amorphous InGaZnO4 of low density (4.75 g/cm³), 24 In atoms, defect-free, quenched sample 6 / LAK on r2SCAN geometries (remark: such values missed their lab check, which had only other elements; a learned potential made the glass) / average magnitude of the ¹¹⁵In quadrupole coupling constant C_Q over all In atoms: 216 MHz / average magnitude of C_Q(¹¹⁵In) for the 3 In atoms bonded to 4 O: 210 MHz / average magnitude of C_Q(¹¹⁵In) for the 16 In atoms bonded to 5 O: 211 MHz / average magnitude of C_Q(¹¹⁵In) for the 5 In atoms bonded to 6 O: 238 MHz